DFT results

With LDA, we obtain for TaIr2Ga [I4/mmm] a N(E) within ~0.2 eV of EF of 0.308 states/eV per atom and a Fermi velocity averaged over the Fermi surface of 3.923 10⁵ m/s. Calculations on the (0001) surface of Pt3Te8 [R-3] (3.6 Å film) with r²SCAN (remark: doubtful) yield a N(E) within ~0.2 eV of EF of 0.349 states/eV per atom.